Simulation summary

With r²SCAN, we obtain for NaMn2AlO4 (#121) a misfit strain for the best symmetry-preserving match to Ni(001) of 1.1 %, a minimum matching area on Ni(001) within 2% lattice mismatch of 24 Å², a misfit strain for the best simple symmetry-preserving match to Ni(001) of 1.1 % and an in-plane strain for the best simple epitaxial match to the nickel (001) substrate of 1.1 %.